the aqueous cleavage of the Si-Si bond of Si(OH)3-SiH2OH (a cluster model of silicon) by water, 3 further explicit waters, in pure water, associative path
functional: r2SCAN-D4/SMD//B3LYP-D4
remark: this method missed its lab check
G(product complex) − G(separated reactants) at 25 °C: -119.4 kJ/mol

added P atom in a-W2N, inserted into the largest voids, then relaxed, average over sites
functional: DFT-r2SCAN
remark: not checked against measurements; a learned potential made the glass; the glass settled further at some sites
formation energy in the P-rich limit (bulk P reference): -0.80 eV